First-principles data

The reaction [C5H13O2Si]* + Mo(CO)6 → [C5H13O2Si]Mo(CO)5* + CO at a full inhibitor layer of trimethoxy(propyl)silane (bound by Si(nPr)(OMe)3 + H* → SiC5H13O2* + CH4O; 2.8 per nm²) on amorphous SiO2 with 4.1 OH per nm² (1.45 nm² cell) was studied in r²SCAN+rVV10 (remark: one patch of a glass that a learned potential made; the slab has a lower form), where its reacting Mo-O distance at the transition state equals 2.97 Å and its reacting Mo-C distance at the transition state equals 3.04 Å.
The reaction [C2H3O2]* + MoCl5 → Cl* + [C2H3O2]MoCl4* at a full inhibitor layer of acetic acid (bound by AcOH + OH* → C2H3O2* + H2O; 5.4 per nm²) on amorphous Al$_{2}$O$_{3}$ with 7.2 OH/nm² (lateral cell area: 1.11 nm²) was studied in r²SCAN+rVV10 (remark: an unconfirmed saddle; one patch of a glass that a learned potential made; other bonds change too; the reference layer relaxed to a lower form; the slab has a lower form), where its reacting Mo-O distance at the transition state equals 2.25 Å, its reacting Cl-Al distance at the transition state equals 2.37 Å, its reacting Mo-Cl distance at the transition state equals 3.36 Å and its reacting O-Al distance at the transition state equals 2.41 Å.